Mg₂HgZnS₄ in R3m, No. 160 | r²SCAN+D3(BJ) | formation enthalpy: -1.16 eV/atom